First-principles data

r²SCAN+rVV10 gives wurtzite AlN with Lu on 33.3% of the cation sites ((0001) film at +3% biaxial strain, one quasi-random Al32Lu16N48 cell, uniform polarization reversal through the layered hexagonal structure) (remark: this method missed its lab check; real films switch at far lower fields) an intrinsic coercive field from the path's steepest slope (forward) of 16.9 MV/cm and an intrinsic coercive field from the path's steepest slope (backward) of 16.9 MV/cm.
r2SCAN gives wurtzite AlN with 16.7% Sc on the cation sublattice ((0001) film at +3% biaxial strain, one quasi-random Al40Sc8N48 cell, uniform polarization reversal through the layered hexagonal structure) (remark: the same calculation in r2SCAN+rVV10 missed its lab check; real films switch at far lower fields) an intrinsic coercive field from the path's steepest slope (forward) of 17.4 MV/cm and an intrinsic coercive field from the path's steepest slope (backward) of 17.5 MV/cm.
LDA gives polar orthorhombic (Pca21) ZrO2 with Sc on 6.25% of the cation sites and Ta on 6.25% of the cation sites (stress-free, one quasi-random Zr28Sc2Ta2O64 cell, uniform polarization reversal through the tetragonal structure) (remark: the same calculation in r2SCAN+rVV10 missed its lab check; real films switch at far lower fields) an intrinsic coercive field from the path's steepest slope (forward) of 11.1 MV/cm and an intrinsic coercive field from the path's steepest slope (backward) of 11.9 MV/cm.
r2SCAN predicts that o-HfO₂ (Pca2₁, polar) ((111) film at -2% biaxial strain, uniform polarization reversal with oxygen crossing the cation planes, through Pbcm) (remark: the same calculation in r2SCAN+rVV10 missed its lab check; real films switch at far lower fields) has an intrinsic coercive field from the path's steepest slope (forward) of 17.5 MV/cm and an intrinsic coercive field from the path's steepest slope (backward) of 17.5 MV/cm.